First-principles data

According to harmonic transition-state theory on r2SCAN+rVV10//rev-vdW-DF2, the bond-breaking step HCOOH* → CHOH* + oxygen adatom on molybdenum (110) with a preadsorbed CO density of 7.1 nm⁻² (cell cross-section 1.12 nm^2) (remark: the same calculation in rev-vdW-DF2 missed its lab check on clean surfaces' barriers; the barrier may be far too high, as the top wasn't joined to the reactant; no saddle, as the path falls straight to the products) has a log10 of the forward rate constant in s⁻¹ (200 °C) of 8.5, a log10 of the forward rate constant in s⁻¹ (300 °C) of 9.3, a log10 of the forward rate constant in s⁻¹ (400 °C) of 9.9 and a log10 of the backward rate constant in s⁻¹ (300 °C, per site at unit coverages) of -2.0.

At the harmonic transition-state theory on RPBE//rev-vdW-DF2 level, the reaction AlFI* → AlI* + F* on Al-terminated Ni2Al3(10-11) shows a log10 of the forward rate constant in s⁻¹ (200 °C) of 9.1, a log10 of the forward rate constant in s⁻¹ (300 °C) of 9.6, a log10 of the forward rate constant in s⁻¹ (400 °C) of 10.0 and a log10 of the backward rate constant in s⁻¹ (300 °C, per site at unit coverages) of 6.1.

At the harmonic transition-state theory on r2SCAN+rVV10//rev-vdW-DF2 level, the elementary step ZrI4(ads) + H(ads) → ZrI3(ads) + HI(ads) on D023-ZrAl3(110) (Al termination) (remark: the same calculation in rev-vdW-DF2 missed its lab check on barriers; the saddle is only one stage's, and another may be higher; DFT didn't follow the whole path) shows a log10 of the forward rate constant in s⁻¹ (200 °C, per site at unit coverages) of -11.3, a log10 of the forward rate constant in s⁻¹ (300 °C, per site at unit coverages) of -7.0, a log10 of the forward rate constant in s⁻¹ (400 °C, per site at unit coverages) of -3.9 and a log10 of the backward rate constant in s⁻¹ (300 °C, per site at unit coverages) of 10.1.

According to harmonic transition-state theory on r2SCAN+rVV10//rev-vdW-DF2, the cleavage of C2H5* into CH3CH* and H* on Al/Cu-terminated η2-CuAl(001) (setting with b shortest and a longest) (remark: the same calculation in rev-vdW-DF2 missed its lab check on barriers) has a log10 of the forward rate constant in s⁻¹ (200 °C) of -5.5, a log10 of the forward rate constant in s⁻¹ (300 °C) of -2.4, a log10 of the forward rate constant in s⁻¹ (400 °C) of -0.1 and a log10 of the backward rate constant in s⁻¹ (300 °C, per site at unit coverages) of 3.5.

At the harmonic transition-state theory on rev-vdW-DF2 level, the reaction AlH(CH3)2* → AlH(CH3)* + CH3* on Al/Ni-terminated NiAl(110) precovered with 7.5 Cl per nm² (0.94 nm² cell) (remark: this method missed its lab check on clean surfaces' barriers; the layer rearranges into a higher form than its reference, and a lower one may exist) shows a log10 of the forward rate constant in s⁻¹ (200 °C) of 8.6, a log10 of the forward rate constant in s⁻¹ (300 °C) of 9.3 and a log10 of the forward rate constant in s⁻¹ (400 °C) of 9.7.

According to harmonic transition-state theory on optB88-vdW//rev-vdW-DF2, the elementary step CH3(ads) → CH2(ads) + H(ads) on RhAl(110) terminated by both Al and Rh, at CH3 precoverage of 7.9 nm⁻² (cell cross-section 1.01 nm^2) (remark: the same calculation in rev-vdW-DF2 missed its lab check on clean surfaces' barriers) has a log10 of the forward rate constant in s⁻¹ (200 °C) of 4.6, a log10 of the forward rate constant in s⁻¹ (300 °C) of 6.0, a log10 of the forward rate constant in s⁻¹ (400 °C) of 7.1 and a log10 of the backward rate constant in s⁻¹ (300 °C, per site at unit coverages) of 8.0.

According to harmonic transition-state theory on r2SCAN+rVV10//rev-vdW-DF2, the reaction AlH(EtCp)* → AlH* + (EtCp)* on Al/Co-terminated CoAl(110) (remark: the same calculation in rev-vdW-DF2 missed its lab check on barriers; an adsorbate's ring lies on the surface, and has nearly left its metal; the energy of spin polarization is rev-vdW-DF2's; no saddle, and the path may rise further; the slab's lower magnetic state isn't used) has a log10 of the forward rate constant in s⁻¹ (200 °C) of 3.5, a log10 of the forward rate constant in s⁻¹ (300 °C) of 5.2 and a log10 of the forward rate constant in s⁻¹ (400 °C) of 6.4.

According to harmonic transition-state theory on r2SCAN+rVV10//rev-vdW-DF2, the reaction H2* → 2 H* on Ru(10-15) precovered with 1.8 dmbd per nm² (1.69 nm² cell, dmbd: 2,3-dimethylbutadiene) (remark: the same calculation in rev-vdW-DF2 missed its lab check on clean surfaces' barriers; an adsorbed state may be short-lived; it may split as it lands; no saddle was found on the path) has a log10 of the forward rate constant in s⁻¹ (200 °C) of 13.0, a log10 of the forward rate constant in s⁻¹ (300 °C) of 13.1 and a log10 of the forward rate constant in s⁻¹ (400 °C) of 13.1.

According to harmonic transition-state theory on optB88-vdW//rev-vdW-DF2, the reaction Ir(MeCp)(cod)* → Ir(cyclo[CCH2CH2CHCHCH2CH2CH])(MeCp)* + H* on Ir(211) precovered with 7.7 NH per nm² (1.82 nm² cell, cod: 1,5-cyclooctadiene) (remark: the same calculation in rev-vdW-DF2 missed its lab check on clean surfaces' barriers; DFT didn't follow the whole path; may be too fast, as any rise to the separated fragments isn't counted) has a log10 of the forward rate constant in s⁻¹ (200 °C) of -3.7, a log10 of the forward rate constant in s⁻¹ (300 °C) of -1.5 and a log10 of the forward rate constant in s⁻¹ (400 °C) of 0.0.

At the harmonic transition-state theory on r2SCAN+rVV10//rev-vdW-DF2 level, the reaction Rh(C2H4)(Cp)* → Rh(C2H4)* + (Cp)* on Rh(100) (remark: the same calculation in rev-vdW-DF2 missed its lab check on barriers; a bond is so stretched that an adsorbate may be little more than its pieces; a pose with a barely broken bond is lower; the barrier may be far too high, as the path may not begin at the reactant's lowest pose) shows a log10 of the forward rate constant in s⁻¹ (200 °C) of 3.9, a log10 of the forward rate constant in s⁻¹ (300 °C) of 5.6 and a log10 of the forward rate constant in s⁻¹ (400 °C) of 6.8.

At the harmonic transition-state theory on r2SCAN+rVV10//rev-vdW-DF2 level, Cl loss from adsorbed SiH2Cl2 to give SiH2Cl* and Cl* on the Co/Si termination of CoSi(100) after preadsorption of 3.4 CH2CHCH2/nm² (cell cross-section 1.17 nm^2) (remark: the same calculation in rev-vdW-DF2 missed its lab check on clean surfaces' barriers; the layer rearranges into a higher form than its reference, and a lower one may exist; an adsorbed state may be short-lived; it may split as it lands; the saddle has no imaginary mode on a rigid slab; the slab's lower magnetic state isn't used) shows a log10 of the forward rate constant in s⁻¹ (200 °C) of 7.2, a log10 of the forward rate constant in s⁻¹ (300 °C) of 8.2 and a log10 of the forward rate constant in s⁻¹ (400 °C) of 8.8.

According to harmonic transition-state theory on r2SCAN+rVV10//rev-vdW-DF2, the reaction Ni(PF3)4* → Ni(PF3)3* + PF3* on Ni/Si-terminated NiSi(111) precovered with 2.6 Si per nm² (1.54 nm² cell) (remark: the same calculation in rev-vdW-DF2 missed its lab check on clean surfaces' barriers; may be too fast, as any rise to the separated fragments isn't counted) has a log10 of the forward rate constant in s⁻¹ (200 °C) of 0.9, a log10 of the forward rate constant in s⁻¹ (300 °C) of 3.0, a log10 of the forward rate constant in s⁻¹ (400 °C) of 4.5 and a log10 of the reaction probability per collision from the gas (300 °C) of -8.9.

According to harmonic transition-state theory on rev-vdW-DF2, the reaction Hf(N(CH3)2)4* + H* → Hf(N(CH3)2)3* + HN(CH3)2* on Si-terminated HfSi(210) (axes b < c < a) (remark: this method missed its lab check on barriers; the saddle is only one stage's, and another may be higher; DFT didn't follow the whole path) has a log10 of the forward rate constant in s⁻¹ (200 °C, per site at unit coverages) of 2.1, a log10 of the forward rate constant in s⁻¹ (300 °C, per site at unit coverages) of 4.0, a log10 of the forward rate constant in s⁻¹ (400 °C, per site at unit coverages) of 5.4 and a log10 of the backward rate constant in s⁻¹ (300 °C, per site at unit coverages) of -4.3.

According to harmonic transition-state theory on rev-vdW-DF2, the elementary step HCOOH* + * → HCO* + OH* on Pt(111) (remark: this method missed its lab check on barriers) has a log10 of the forward rate constant in s⁻¹ (200 °C) of 3.3, a log10 of the forward rate constant in s⁻¹ (300 °C) of 4.8, a log10 of the forward rate constant in s⁻¹ (400 °C) of 5.8, a log10 of the backward rate constant in s⁻¹ (300 °C, per site at unit coverages) of 10.0 and a log10 of the reaction probability per collision from the gas (300 °C) of -6.5.

According to harmonic transition-state theory on RPBE//rev-vdW-DF2, the reaction CH2NH* → CH2* + NH* on Si/Ti-terminated Ti5Si3(0001) (remark: the program warned about an electronic state) has a log10 of the forward rate constant in s⁻¹ (200 °C) of 5.5, a log10 of the forward rate constant in s⁻¹ (300 °C) of 6.9, a log10 of the forward rate constant in s⁻¹ (400 °C) of 7.9, a log10 of the backward rate constant in s⁻¹ (300 °C, per site at unit coverages) of -8.2 and a log10 of the reaction probability per collision from the gas (300 °C) of 0.0.

At the harmonic transition-state theory on optB88-vdW//rev-vdW-DF2 level, the reaction WCl5* + Si(CH3)3* → WCl4* + SiCl(CH3)3* on W(110) (remark: the same calculation in rev-vdW-DF2 missed its lab check on barriers; only an estimate, as no saddle converged) shows a log10 of the forward rate constant in s⁻¹ (200 °C, per site at unit coverages) of -8.4, a log10 of the forward rate constant in s⁻¹ (300 °C, per site at unit coverages) of -4.1, a log10 of the forward rate constant in s⁻¹ (400 °C, per site at unit coverages) of -1.0 and a log10 of the backward rate constant in s⁻¹ (300 °C, per site at unit coverages) of -1.5.

According to harmonic transition-state theory on rev-vdW-DF2, the reaction NH3* + I* → NH2* + HI* on Mo/Si-terminated tetragonal MoSi2(110) (remark: this method missed its lab check on barriers) has a log10 of the forward rate constant in s⁻¹ (200 °C, per site at unit coverages) of -4.2, a log10 of the forward rate constant in s⁻¹ (300 °C, per site at unit coverages) of -1.4, a log10 of the forward rate constant in s⁻¹ (400 °C, per site at unit coverages) of 0.6 and a log10 of the backward rate constant in s⁻¹ (300 °C, per site at unit coverages) of 9.2.

At the harmonic transition-state theory on r2SCAN+rVV10//rev-vdW-DF2 level, the fragmentation of surface-bound RuCl2(CO)3 into surface-bound RuCl2(CO)2 and CO on aluminum-terminated RuAl(100) with 14.9 predeposited aluminum atoms per square nanometer (cell cross-section 1.07 nm^2) (remark: the same calculation in rev-vdW-DF2 missed its lab check on clean surfaces' barriers; it may split as it lands; the layer is metastable; only an estimate, as no saddle converged; may be too fast, as any rise to the separated fragments isn't counted; further bonds break past the saddle) shows a log10 of the forward rate constant in s⁻¹ (200 °C) of 2.2, a log10 of the forward rate constant in s⁻¹ (300 °C) of 4.1 and a log10 of the forward rate constant in s⁻¹ (400 °C) of 5.4.

According to harmonic transition-state theory on rev-vdW-DF2, the reaction Pt(CH3)3(Cp)* → Pt(CH2)(CH3)2(Cp)* + H* on Si-terminated PtSi(011) (axes b < a < c) precovered with 15.8 Si per nm² (cell cross-section 1.58 nm^2) (remark: this method missed its lab check on clean surfaces' barriers; the search may have missed a lower arrangement of the layer; may be too fast, as any rise to the separated fragments isn't counted) has a log10 of the forward rate constant in s⁻¹ (200 °C) of -5.3, a log10 of the forward rate constant in s⁻¹ (300 °C) of -2.2, a log10 of the forward rate constant in s⁻¹ (400 °C) of 0.0 and a log10 of the reaction probability per collision from the gas (300 °C) of -15.0.

According to harmonic transition-state theory on rev-vdW-DF2, the reaction Ni(CH2CHCH2)2* → Ni(CH2CHCH2)* + CH2CHCH2* on Si-terminated NiSi2(111) precovered with 7.8 H per nm² (1.15 nm² cell) (remark: this method missed its lab check on clean surfaces' barriers; the layer rearranges into a higher form than its reference, and a lower one may exist; may be too fast, as any rise to the separated fragments isn't counted) has a log10 of the forward rate constant in s⁻¹ (200 °C) of 9.9, a log10 of the forward rate constant in s⁻¹ (300 °C) of 10.5 and a log10 of the forward rate constant in s⁻¹ (400 °C) of 11.0.

According to harmonic transition-state theory on r2SCAN+rVV10//rev-vdW-DF2, the reaction Co(EtCp)2* → Co(cyclo[C(CHCH3)CHCHCHCH])(EtCp)* + H* on Si-terminated CoSi2(111) precovered with 4.0 CH3 per nm² (cell cross-section 1.49 nm^2) (remark: the same calculation in rev-vdW-DF2 missed its lab check on clean surfaces' barriers; includes a transfer of charge that depends on the cell, and is probably overstated; may be too fast, as any rise to the separated fragments isn't counted) has a log10 of the forward rate constant in s⁻¹ (200 °C) of 2.6, a log10 of the forward rate constant in s⁻¹ (300 °C) of 4.4 and a log10 of the forward rate constant in s⁻¹ (400 °C) of 5.7.

According to harmonic transition-state theory on optB88-vdW//rev-vdW-DF2, the reaction Zr(CH3O)(MeCp)* → Zr(MeCp)* + CH3O* on Si-terminated ZrSi2(021) (axes c < a < b) (remark: the same calculation in rev-vdW-DF2 missed its lab check on barriers) has a log10 of the forward rate constant in s⁻¹ (200 °C) of 6.0, a log10 of the forward rate constant in s⁻¹ (300 °C) of 7.3, a log10 of the forward rate constant in s⁻¹ (400 °C) of 8.2 and a log10 of the backward rate constant in s⁻¹ (300 °C, per site at unit coverages) of 4.1.

According to harmonic transition-state theory on r2SCAN+rVV10//rev-vdW-DF2, the reaction Cu(cod)* → Cu* + cod* on Al/Cu-terminated θ-CuAl2(101) (cod: 1,5-cyclooctadiene) (remark: the same calculation in rev-vdW-DF2 missed its lab check on barriers; the saddle has no imaginary mode on a rigid slab; an earlier saddle may be higher) has a log10 of the forward rate constant in s⁻¹ (200 °C) of 10.9, a log10 of the forward rate constant in s⁻¹ (300 °C) of 11.2, a log10 of the forward rate constant in s⁻¹ (400 °C) of 11.4 and a log10 of the backward rate constant in s⁻¹ (300 °C, per site at unit coverages) of 11.9.

At the harmonic transition-state theory on rev-vdW-DF2 level, the reaction NiCp(NO)* → Ni(Cp)* + NO* on Ni-terminated δ-Ni2Si(100) (axes b < a < c) precovered with 2.9 N(CH3)2 per nm² (cell cross-section 1.05 nm^2) (remark: this method missed its lab check on clean surfaces' barriers; the layer rearranges into a higher form than its reference, and a lower one may exist; an adsorbate's ring lies on the surface, and has nearly left its metal; the barrier may be too high, as the path starts above the reactants' lowest state; may be too fast, as any rise to the separated fragments isn't counted) shows a log10 of the forward rate constant in s⁻¹ (200 °C) of 6.0, a log10 of the forward rate constant in s⁻¹ (300 °C) of 7.2 and a log10 of the forward rate constant in s⁻¹ (400 °C) of 8.0.